First-principles data

formula, theory, computed GLLB-SC band gap [eV]
β-antimony tribromide, GLLB-SC, 4.64